First-principles data

r²SCAN predicts that CuTa2Si [Amm2, #38] has a plasma frequency of 4.35 eV, a rms Fermi velocity of 5.28 ×10⁵ m/s, a resistivity times mean free path of 13.9 ×10⁻¹⁶ Ω m², a lowest plasma frequency of 4.09 eV, a highest plasma frequency of 4.69 eV and a resistivity times mean free path along best axis of 12.0 ×10⁻¹⁶ Ω m².
r²SCAN gives Al7Cu5Sc [Imm2, #44] a plasma frequency of 4.38 eV, a rms Fermi velocity of 6.68 ×10⁵ m/s, a resistivity times mean free path of 18.3 ×10⁻¹⁶ Ω m², a lowest plasma frequency of 3.85 eV, a highest plasma frequency of 5.12 eV and a resistivity times mean free path along best axis of 13.8 ×10⁻¹⁶ Ω m².